Calculated properties

Crystal & Symmetry & System & Theory & Result \\
\hline
GaN (gallium nitride) & - & silicon–nitrogen complex (Si_Ga–N_i), charge +1, spin 1/2, about Cs symmetry, nucleus: Ga with 4 N at 1.91 to 1.94 Å, 2.6 Å from the atom with the most spin & HSE06 & quadrupole coupling eQVzz/h of ⁶⁹Ga 33.3 MHz; field-gradient asymmetry η 0.41; net spin on the atom (in its Voronoi cell) 0.023 electrons; net s spin on the atom (in its PAW sphere) 0.006 electrons; net p spin on the atom (in its PAW sphere) 0.019 electrons; net d spin on the atom (in its PAW sphere) 0.010 electrons \\
beta-gallium oxide & No. 12 & calcium–hydrogen complex (Ca_Ga–H_i), charge +1, spin 1/2, on the Ga site with 6 O at a mean 2.00 Å, about C1 symmetry, nucleus: Ga with 6 O at 1.94 to 2.07 Å, 2.07 Å from the atom with the most spin & r2SCAN on HSE06 geometries & quadrupole coupling eQVzz/h of ⁶⁹Ga 13.8 MHz; net spin on the atom (in its Voronoi cell) -0.006 electrons \\